Calculated properties

compound  symmetry  method  result
NpPu4O10  #87  r2SCAN+U  Pu 5f PDOS per atom integrated over occupied states 4.7; barycentre of the filled part of the Pu 5f band referenced to the valence band edge Ev -1.80 eV; O 2p PDOS per atom integrated over occupied states 4.7; barycentre of the filled part of the O 2p band referenced to the valence band edge Ev -3.15 eV
LaIr2Al10  #63  r2SCAN  Al 3p PDOS per atom integrated over occupied states 2.1; DOS-weighted average of E − EF over occupied Al 3p states -4.51 eV
Ca4SnSb  #123  r2SCAN  Sn 5s PDOS per atom integrated over occupied states 1.7; DOS-weighted average of E − EF over occupied Sn 5s states -7.53 eV; Sn 5p PDOS per atom integrated over occupied states 4.6; DOS-weighted average of E − EF over occupied Sn 5p states -1.93 eV; Sb 5s PDOS per atom integrated over occupied states 1.8; DOS-weighted average of E − EF over occupied Sb 5s states -9.94 eV
MgAl2Te4  I-42m  r2SCAN+rVV10  Al 3p PDOS per atom integrated over occupied states 1.8; Te 5s PDOS per atom integrated over occupied states 1.7; barycentre of the filled part of the Te 5s band referenced to the valence band edge Ev -10.76 eV; Te 5p PDOS per atom integrated over occupied states 4.6; barycentre of the filled part of the Te 5p band referenced to the valence band edge Ev -2.12 eV
Rb2KRuOF5  I4mm  r2SCAN  Rb 4p PDOS per atom integrated over occupied states 6.0; barycentre of the filled part of the Rb 4p band referenced to the valence band edge Ev -10.70 eV; K 3p PDOS per atom integrated over occupied states 6.0; barycentre of the filled part of the K 3p band referenced to the valence band edge Ev -12.65 eV; Ru 4d PDOS per atom integrated over occupied states 5.8; barycentre of the filled part of the Ru 4d band referenced to the valence band edge Ev -3.28 eV
Y2Pt5Cu2Ga  #127  r2SCAN  Ga 4s PDOS per atom integrated over occupied states 1.2; DOS-weighted average of E − EF over occupied Ga 4s states -7.01 eV; Ga 4p PDOS per atom integrated over occupied states 2.4; DOS-weighted average of E − EF over occupied Ga 4p states -3.64 eV
CsLaPdO3  #12  r2SCAN  Pd 4d PDOS per atom integrated over occupied states 8.6; barycentre of the filled part of the Pd 4d band referenced to the valence band edge Ev -2.55 eV; O 2p PDOS per atom integrated over occupied states 4.9; barycentre of the filled part of the O 2p band referenced to the valence band edge Ev -2.73 eV
IrPtZnGa  Pmmm  r2SCAN  Ga 4s PDOS per atom integrated over occupied states 1.2; DOS-weighted average of E − EF over occupied Ga 4s states -8.08 eV; Ga 4p PDOS per atom integrated over occupied states 2.4; DOS-weighted average of E − EF over occupied Ga 4p states -5.05 eV
HfCrRh14  P4/mmm  r2SCAN  Hf 5d PDOS per atom integrated over occupied states 2.9; DOS-weighted average of E − EF over occupied Hf 5d states -3.27 eV; Cr 3d PDOS per atom integrated over occupied states 4.8; DOS-weighted average of E − EF over occupied Cr 3d states -2.15 eV; Rh 4d PDOS per atom integrated over occupied states 8.2; DOS-weighted average of E − EF over occupied Rh 4d states -3.01 eV
FeRh2Se4  C2/m  r2SCAN  Fe 3d PDOS per atom integrated over occupied states 6.5; barycentre of the filled part of the Fe 3d band referenced to the valence band edge Ev -3.16 eV; Rh 4d PDOS per atom integrated over occupied states 8.0; barycentre of the filled part of the Rh 4d band referenced to the valence band edge Ev -2.83 eV; Se 4p PDOS per atom integrated over occupied states 4.4; barycentre of the filled part of the Se 4p band referenced to the valence band edge Ev -3.87 eV
Pd9Sb2Te  #123  r2SCAN  Pd 4d PDOS per atom integrated over occupied states 9.4; DOS-weighted average of E − EF over occupied Pd 4d states -2.89 eV; Sb 5s PDOS per atom integrated over occupied states 1.6; DOS-weighted average of E − EF over occupied Sb 5s states -10.12 eV; Sb 5p PDOS per atom integrated over occupied states 3.0; DOS-weighted average of E − EF over occupied Sb 5p states -5.05 eV
Nd2HgO4  #12  r2SCAN  Nd 5d PDOS per atom integrated over occupied states 1.2; barycentre of the filled part of the Nd 5d band referenced to the valence band edge Ev -2.02 eV; Hg 5d PDOS per atom integrated over occupied states 9.7; barycentre of the filled part of the Hg 5d band referenced to the valence band edge Ev -6.07 eV; O 2p PDOS per atom integrated over occupied states 4.9; barycentre of the filled part of the O 2p band referenced to the valence band edge Ev -1.48 eV
BiPtTe  P213  r2SCAN+rVV10  Te 5s PDOS per atom integrated over occupied states 1.8; DOS-weighted average of E − EF over occupied Te 5s states -12.13 eV; Te 5p PDOS per atom integrated over occupied states 4.2; DOS-weighted average of E − EF over occupied Te 5p states -3.99 eV
K4BiIn3O8  #166  r2SCAN  In 5s PDOS per atom integrated over occupied states 0.6; barycentre of the filled part of the In 5s band referenced to the valence band edge Ev -5.49 eV; In 5p PDOS per atom integrated over occupied states 0.7; barycentre of the filled part of the In 5p band referenced to the valence band edge Ev -3.72 eV; O 2p PDOS per atom integrated over occupied states 5.0; barycentre of the filled part of the O 2p band referenced to the valence band edge Ev -2.81 eV
CaLaGe  #189  r2SCAN  Ge 4p PDOS per atom integrated over occupied states 3.5; DOS-weighted average of E − EF over occupied Ge 4p states -1.58 eV
Ca2Pt5Be4  #69  r2SCAN  Pt 5d PDOS per atom integrated over occupied states 9.0; DOS-weighted average of E − EF over occupied Pt 5d states -3.76 eV